Computed values

InGaZnO₄ (amorphous, low density, 5.53 g/cm³), O atom (bonded to 2 In, 1 Ga and 1 Zn; 3.45 Å from the defect) at interstitial H (charge +1; as a hydroxyl; nearest metals In at 2.7 Å, In at 2.7 Å, Ga at 2.9 Å, In at 3.6 Å and Ga at 4.0 Å) by LAK on r2SCAN geometries (remark: such values missed their lab check; a learned potential made the glass) → electric quadrupole coupling constant C_Q of the O-17 nucleus -3.06 MHz